First-principles data

Formula, Space group, Case, Theory, Result
C15 HfCr2, -, -, HISS, average volume per atom 14.3 Å^3/atom
Na2RhSbSe4, P2/m, 1 + 1 superlattice, PBEsol, average volume per atom 22.6 Å^3/atom
Rb2SrCaP2, P-4m2, -, r2SCAN, C33 38.66 GPa; C44 5.24 GPa; νH 0.307; longitudinal sound velocity vl (polycrystalline) 3.610 km/s; polycrystalline transverse sound velocity 1.906 km/s; Debye characteristic temperature from elastic data 193.6 K
VCuAl, P4/nmm, -, PET-OMat-S (machine-learned potential), enthalpy of formation -0.19 eV/atom
ZrTiS4, C2/m, -, rVV10, average volume per atom 21.4 Å^3/atom
Sc2AsSb, R-3m, -, r2SCAN, enthalpy of formation -1.35 eV/atom
MnFeCo2Ge2, P21/c, 2/2 SL, r2SCAN, power reflection coefficient at 589 nm 55.62 %; 589 nm refractive index 3.058; Im(ñ) at 589 nm 3.331; 193 nm refractive index 1.795; Im(ñ) at 193 nm 1.999
SnSi4C, Cm, -, HSE06, calculated electronic band gap 0.00 eV